- aqueous [Ga(CH3S)(H2O)5]²⁺, octahedral, singlet, ligand bound by 1 thiol S; ligand, in any protonation state: methanethiolate: ωB97M-V/SMD//B3LYP-D4 with no outer waters Wiberg bond order from Ga to the ligand's thiol S 0.91, min. Ga–O(aqua) Wiberg bond order (WBO) 0.35, largest Ga–water Wiberg bond order 0.36